Computed values

With PET-MAD-S 1.6 (machine-learned potential), we obtain for HfPtSi (F-43m) (-1% biaxial strain in the (110) plane) an energy relative to the unstrained structure of 3.169 meV per atom and an avg. in-plane stress (+ = tension) of -2.840 GPa.

With PBEsol+D3(BJ), we obtain for ordered CdTe$_{0.5}$Se$_{0.5}$ (P$\bar{4}$m2, #115) ((001) plane strained biaxially by -4.5%) a lowest optical phonon frequency at Γ (imaginary shown as negative) of 19.89 cm-1.

Calculations on Cr$_{2}$Nb$_{2}$C$_{3}$ (I4/mmm, #139) with DFT (PBE) (remark: doubtful: it includes the strain energy of another functional's geometry) yield a formation energy of -0.1 eV/atom.

With DFT (PBEsol), we obtain for Sc$_{3}$InGa$_{2}$N$_{6}$ (Cm, #8) ((001) plane strained biaxially by -1.5%) an a of 15.88 angstrom, a b lattice parameter of 3.102 angstrom, a c lattice constant of 5.473 angstrom, a volumetric mass density of 6.151 g/cc, a ⟨d$_{NN}$⟩ of 2.156 angstrom and a distance from gallium to the closest atom in its first coordination shell of 2.116 angstrom.

Calculations on CoPt2NiSi4 (Pm) (+1.5% biaxial strain in the (001) plane) with DFT (r2SCAN) yield a density of states within about 0.2 eV of the Fermi energy of 0.253 states/eV per atom, an energy relative to the unstrained structure of 6.111 meV per atom and an avg. in-plane stress (+ = tension) of 4.798 GPa.

Calculations on SnGeSi (Cm) (+1.6% biaxial strain in the (100) plane) with DFT (PBE) yield a density of states within about 0.4 eV of the Fermi energy of 0.137 states/eV per atom, an energy relative to the unstrained structure of 4.212 meV per atom and an avg. in-plane stress (+ = tension) of 1.645 GPa.

Calculations on ordered MoS$_{1.25}$Se$_{0.75}$ (P3m1, #156) ((0001) plane strained biaxially by +1%) with rev-vdW-DF2 yield a calculated energy band gap of 0.0 eV.

Experimentally, unstrained Fe0.25Ni0.75 (Pm-3m) has a saturation moment per atom of 1.22 μB (single crystal, 300 K, atomically ordered, volume magnetization). Calculations on Ni3Fe (Pmmn) (+3% biaxial strain in the (001) plane, other dimensions held) with WC yield a net magnetization of 1.2 μB/atom.

With HSE06@PBE, we obtain for AsTaF$_{8}$ (Cmmm, #65) (at the lattice parameters of SbTaF$_{8}$) a calculated minimum direct band gap of 4.391 eV.

With hybrid DFT (HSE06), we obtain for CuAlW$_{2}$O$_{8}$ (P2, #3) a calculated energy band gap of 1.6 eV.

Calculations on Ga$_{6}$P$_{2}$As$_{3}$Sb (Cm, #8) ([100]–[010] shear strain: +2.25%) with SevenNet-l3i5 (machine-learned potential) yield an energy relative to the unstrained structure of 0.972 meV per atom and a shear stress component of 0.591 GPa.

Calculations on Cd$_{4}$CoO$_{5}$ (C2/m, #12) with PBE+U yield a V/N of 13 A^3/atom.

With DFT (PBEsol), we obtain for AlInGa2O6 (P-3m1) (+0.5% biaxial strain in the (0001) plane) (remark: doubtful) a directionally averaged hole effective mass (harmonic mean) of 1.866 mₑ.

Calculations on ScB$_{5}$N$_{6}$ (P$\bar{6}$2m, #189) with PET-OMAD-S+D3(BJ) (machine-learned potential) yield a V/N of 9 A^3/atom.

With revPBE, we obtain for ordered Ta$_{0.5}$Nb$_{0.5}$Si$_{2}$ (P2, #3) a density of states within about 0.4 eV of the Fermi energy of 0.304 states/eV per atom.

With DFT (LDA), we obtain for hexagonal Ga2AsBr (P-6m2) (remark: doubtful: it includes the strain energy of another functional's geometry) a formation energy of -0.2 eV/atom.